First-principles data

r2SCAN gives ScCoAl$_2$ [P4/mmm] (remark: doubtful: the cell and its end members may not have kept one structure) a mixing enthalpy with respect to Pm-3m ScAl and Pm-3m CoAl of 232.0 meV/atom.